Calculated properties

Within HSE06+rVV10 on r²SCAN+rVV10 geometries, one In atom on free-standing graphene with a single C vacancy whose 3 rim atoms are replaced by N (remark: not checked against measurements) is found to have a through-plane migration barrier across the sheet from the landing site of 5.29 eV. isolated Ga atom on defective free-standing ML 1T-SnS2 (one V_S, upper S sublayer) was studied in r²SCAN+rVV10 (remark: not checked against measurements; from below, a trap on the path costs more to leave), where its activation energy for passing through the sheet from above, starting from the landing site equals 0.91 eV and its Eb(bottom→top) through the sheet, referenced to the landing site equals 1.08 eV. single Zn atom on freestanding graphene with a divacancy whose 4 edge carbons each bind a single H was studied in rev-vdW-DF2 on r²SCAN+rVV10 geometries (remark: not checked against measurements), where its through-plane migration barrier across the sheet from the landing site equals 2.88 eV. Cu on free-standing pristine 1L h-BN under +2% biaxial strain (tensile) was studied in HSE06+rVV10 on r²SCAN+rVV10 geometries (remark: not checked against measurements), where its through-plane migration barrier across the sheet from the landing site equals 6.62 eV. one K atom on free-standing monolayer 1H-MoS2 with one Mo vacancy was studied in r²SCAN+rVV10 (remark: not checked against measurements), where its through-plane migration barrier across the sheet from the landing site equals 2.76 eV. Within RPBE on r²SCAN+rVV10 geometries, one Ta atom on a free-standing octahedral (1T) PtS2 monolayer missing one S atom from the upper face and a nearest S atom from the lower face (remark: not checked against measurements; may not be converged; the empty opening is metastable; a trap on the path costs more to leave) is found to have a through-plane migration barrier across the sheet from the landing site of 0.23 eV. Within HSE06+rVV10 on r²SCAN+rVV10 geometries, isolated Li atom on defective free-standing ML 1T-TiS2 (one V_S, upper S sublayer) (remark: not checked against measurements) is found to have an activation energy for passing through the sheet from above, starting from the landing site of 2.05 eV and an Eb(bottom→top) through the sheet, referenced to the landing site of 2.01 eV. Within HSE06+rVV10 on r²SCAN+rVV10 geometries, single Sb atom on freestanding pristine monolayer MoSe2 in the 1H phase (remark: not checked against measurements; assumes that the spin changes freely) is found to have a through-plane migration barrier across the sheet from the landing site of 4.10 eV. one Ca atom on free-standing pristine monolayer InSe was studied in HSE06+rVV10 on r²SCAN+rVV10 geometries (remark: not checked against measurements; may not be converged; a trap on the path costs more to leave), where its through-plane migration barrier across the sheet from the landing site equals 0.64 eV. one Ir atom on a free-standing octahedral (1T) TiS2 monolayer missing one S atom from the upper face and a nearest S atom from the lower face was studied in HSE06+rVV10 on r²SCAN+rVV10 geometries (remark: not checked against measurements; the empty opening is metastable; assumes that the spin changes freely), where its through-plane migration barrier across the sheet from the landing site equals 0.91 eV and its out-of-plane migration barrier through the layer, starting at the deepest site equals 1.24 eV. a lone Hf atom on a free-standing graphene sheet with a 555777-type double vacancy was studied in HSE06+rVV10 on r²SCAN+rVV10 geometries (remark: not checked against measurements; assumes that the spin changes freely), where its through-plane migration barrier across the sheet from the landing site equals 3.84 eV. Pb adatom on free-standing 1H-MoS2 monolayer with a Mo monovacancy was studied in HSE06+rVV10 on r²SCAN+rVV10 geometries (remark: not checked against measurements; assumes that the spin changes freely; leaving the opening costs more), where its through-plane migration barrier across the sheet from the landing site equals 1.04 eV. one Ni atom on free-standing pristine monolayer h-BN, at 6% biaxial tension was studied in RPBE on r²SCAN+rVV10 geometries (remark: not checked against measurements), where its through-plane migration barrier across the sheet from the landing site equals 2.57 eV. Within HSE06+rVV10 on r²SCAN+rVV10 geometries, one Al atom on free-standing monolayer 1H-WSe2 with two Se vacancies, one in each face and as close as they can be (remark: not checked against measurements; assumes that the spin changes freely) is found to have a through-plane migration barrier across the sheet from the landing site of 1.87 eV. one Na atom on free-standing pristine monolayer h-BN was studied in r²SCAN+rVV10 (remark: not checked against measurements), where its through-plane migration barrier across the sheet from the landing site equals 9.31 eV. Nb adatom on free-standing 1H-WSe2 monolayer with a W monovacancy was studied in r²SCAN+rVV10 (remark: not checked against measurements; a trap on the path costs more to leave; from below, a trap on the path costs more to leave; leaving the opening costs more), where its activation energy for passing through the sheet from above, starting from the landing site equals 0.01 eV and its Eb(bottom→top) through the sheet, referenced to the landing site equals 0.01 eV. Within RPBE on r²SCAN+rVV10 geometries, one Au atom on suspended single-layer 1H-MoSe2 with two vertically aligned Se vacancies, one per face (remark: not checked against measurements) is found to have a through-plane migration barrier across the sheet from the landing site of 2.63 eV. Within r²SCAN+rVV10, single In atom on freestanding monolayer 1H-MoSe2 with an O_Se substitutional defect in the upper face (remark: not checked against measurements) is found to have an activation energy for passing through the sheet from above, starting from the landing site of 5.25 eV and an Eb(bottom→top) through the sheet, referenced to the landing site of 4.71 eV. Within HSE06+rVV10 on r²SCAN+rVV10 geometries, one Zn atom on free-standing pristine monolayer 1H-WSe2 (remark: not checked against measurements) is found to have a through-plane migration barrier across the sheet from the landing site of 4.29 eV. Within rev-vdW-DF2 on r²SCAN+rVV10 geometries, isolated Cs atom on defective free-standing ML 1T-PtS2 (one V_S, upper S sublayer) (remark: not checked against measurements) is found to have an activation energy for passing through the sheet from above, starting from the landing site of 6.31 eV and an Eb(bottom→top) through the sheet, referenced to the landing site of 6.01 eV. single W atom on freestanding InSe monolayer with one Se vacancy in the top Se layer was studied in rev-vdW-DF2 on r²SCAN+rVV10 geometries (remark: not checked against measurements; may not be converged; a trap on the path costs more to leave; from below, a trap on the path costs more to leave; the highest hop lies on one face, not in the crossing; assumes that the spin changes freely; leaving the opening costs more), where its activation energy for passing through the sheet from above, starting from the landing site equals 0.40 eV and its Eb(bottom→top) through the sheet, referenced to the landing site equals 0.23 eV. Within RPBE on r²SCAN+rVV10 geometries, an isolated Ni atom on suspended defect-free single-layer 2H-MoS2, strained 2% biaxially in tension (remark: not checked against measurements) is found to have a through-plane migration barrier across the sheet from the landing site of 3.03 eV. Within r²SCAN+rVV10, one Zn atom on free-standing monolayer h-BN with a four-atom hole (one N and its three neighbours) (remark: not checked against measurements; the atom falls into the opening, which then holds it; leaving the opening costs more) is found to have a through-plane migration barrier across the sheet from the landing site of 0.00 eV. Within RPBE on r²SCAN+rVV10 geometries, one Mo atom on substrate-free monolayer 1H-WSe2 with a W-centred vacancy complex that includes all six Se neighbours, three from each face (remark: not checked against measurements; the empty opening is metastable; leaving the opening costs more) is found to have a through-plane migration barrier across the sheet from the landing site of 0.66 eV.